First-principles data

SevenNet-l3i5 (machine-learned potential) gives Fe$_3$Ni (space group P2/m, #10) (uniaxially strained by +2% along [100]) a volume of 11.6 Å³ per atom. HSE06 gives NaBiSTe (space group R3m, #160) a calculated band gap of 2.02 eV.